First-principles data

With transition-state theory on HSE06-D3(BJ)//r²SCAN+rVV10, we obtain for the reaction N-H* + Hf(MeCp)2Me(OMe) → N-Hf(MeCp)2Me* + MeOH (Hf(MeCp)2Me(OMe) = methoxo(methyl)bis(methylcyclopentadienyl)hafnium) on amorphous Si3N4 with 4.3 NH2 and 4.3 NH per nm² (1.16 nm² cell, gas at 10 Pa) (remark: r2SCAN+rVV10 missed its lab check on sticking probabilities; its edge-sharing tetrahedra may be unusually reactive; one patch of a glass that a learned potential made; the slab has a lower form) a log10 of the net turnover frequency in s⁻¹ at 150 °C, neglecting competing reactions of -2.4, a log10 of the net turnover frequency in s⁻¹ at 250 °C, neglecting competing reactions of -2.9, a log10 of the net turnover frequency in s⁻¹ at 350 °C, neglecting competing reactions of -3.3 and a log10 of the net turnover frequency in s⁻¹ at 450 °C, neglecting competing reactions of -3.5.

Calculations on the reaction Si-N + NH3 → Si-NH2 + H-N of one molecule with one Si-N bond in hydrogenated amorphous silicon carbonitride (SiCN:H) with 21% H (modelled as Si46N32C26H28) (at one 1.73 Å bond picked as typical, with the attacked Si bonded to 1 H, 2 N and 1 C, and the leaving N to 3 Si at angles of 123° and 126° to the bond) with r²SCAN+rVV10 (remark: the glass is a bond-switching model; other bonds change too; this glass's gap and easiest reactions may be those of defects; the attacked bond doesn't fully break) yield a ZPE-corrected minus uncorrected reaction energy (both measured from the free gas and the empty glass) of 0.20 eV.

Calculations on the Sc(OH)<sub>2</sub>(H<sub>2</sub>O)-NHSc(OH)<sub>2</sub>(H<sub>2</sub>O) cluster model of ScN at the first transition state of scandium–nitrogen bond scission by HF<sub>2</sub>⁻ in water (3 further explicit waters, etchant at 1 mol/L, a path on which the metal first binds the new group; at this point: Sc-F forms) with ωB97M-V/SMD//B3LYP-D4 yield a Wiberg bond order between the central Sc and the leaving N of 0.49, an IAO atomic charge at the Sc centre of 1.37 e, an IAO charge on the leaving N of -1.00 e and a WBI(Sc–F, forming) of 0.12.

With HSE06 on r²SCAN geometries, we obtain for an In atom (bonded to 5 O at 2.08 to 2.32 Å) in amorphous multicomponent oxide with In, Ga and Zn cations in a mole ratio of 3:2:1 (sample 1, generated by quenching, no defect introduced) (remark: such values missed their lab check, which had only other elements; a learned potential made the glass) a QCC C_Q for In-115 of -307 MHz.